Simulation summary

TaNb₄Se₂S₂ [C2/m, #12] / DFT-PBEsol / density of states within about 0.4 eV of the Fermi level: 0.511 states/eV per atom
GaSn2Sb [I-42d], Cd substituting for Ga, 1 in 8 / rev-vdW-DF2 / density of states within about 0.4 eV of the Fermi level: 0.161 states/eV per atom
La4GaSb [C2/c] / DFT-HSE06 / density of states within about 0.4 eV of the Fermi level: 0.825 states/eV per atom
VPtS4 [C2/m], neutral S-on-Pt antisite, 36-atom cell / rVV10 / density of states within about 0.4 eV of the Fermi level: 0.371 states/eV per atom / spin polarisation near the Fermi level: 46.09 % / net spin moment of the cell: 6.047 μB / largest spin moment on one atom: 1.146 μB
hafnium zirconium tantalum nitride (HfZr₃Ta₂N₆) [Cm, #8], neutral Hf_Ta (site 1 of 2), calculated in a cell of 36 atoms / DFT-PBEsol / density of states within about 0.4 eV of the Fermi level: 0.322 states/eV per atom
yttrium iridium silicide (YIrSi₃) [I4mm, #107] / DFT-r2SCAN / density of states within about 0.4 eV of the Fermi level: 0.266 states/eV per atom
zirconium indium nitride (Zr₄InN) [P2/m, #10], neutral Zrᵢ, calculated in a cell of 24 atoms / DFT-r2SCAN (remark: doubtful: the average over energy may be far from the value at the Fermi level itself, and can even change the other way) / density of states within about 0.4 eV of the Fermi level: 0.702 states/eV per atom
Ag₃Hg intermetallic [Pm3̄m, #221], Ga_Hg, 1-in-8 replacement / OFR2 / density of states within about 0.4 eV of the Fermi level: 0.277 states/eV per atom
Ta₃WSTe₇ [Cm, #8] / rev-vdW-DF2 (remark: doubtful: the cell's symmetry or starting geometry may have kept it from a lower structure) / density of states within about 0.4 eV of the Fermi level: 0.626 states/eV per atom
lanthanum zinc aluminum silicide (La₂Zn₄Al₃Si) [C222, #21], Mg_Zn (site 2 of 3), 1-in-12 replacement / DFT-HSE06 / density of states within about 0.4 eV of the Fermi level: 0.239 states/eV per atom
Ta₃Mo intermetallic [Pmma, #51], neutral V_Ta (site 1 of 3), calculated in a cell of 32 atoms / r2SCAN+SOC / density of states within about 0.4 eV of the Fermi level: 1.018 states/eV per atom
NbIr intermetallic [Pmma, #51], Ta_Nb (site 1 of 2), 1-in-12 replacement / optB88-vdW / density of states within about 0.4 eV of the Fermi level: 0.858 states/eV per atom
lanthanum ruthenium silicide (La₂RuSi) [R3m, #160] / DFT-PBEsol (remark: doubtful: the average over energy may be far from the value at the Fermi level itself, and can even change the other way) / density of states within about 0.4 eV of the Fermi level: 1.085 states/eV per atom
gold copper germanide (Au₁₄CuGe) [Amm2, #38] / r2SCAN+SOC / density of states within about 0.4 eV of the Fermi level: 0.317 states/eV per atom
LuRhSn intermetallic [P31m, #157], Pt_Rh (next to 6 Lu and 3 Sn), 1-in-9 replacement / DFT-r2SCAN / density of states within about 0.4 eV of the Fermi level: 0.476 states/eV per atom
Mg₆IrZn intermetallic [I4/mmm, #139], Sn_Zn, 1-in-9 replacement / DFT-PBEsol / density of states within about 0.4 eV of the Fermi level: 0.327 states/eV per atom